Calculated properties

Al$_{6}$As$_{5}$P in Pm, No. 6 by PET-OMat-S (machine-learned potential) => bulk modulus B 70 GPa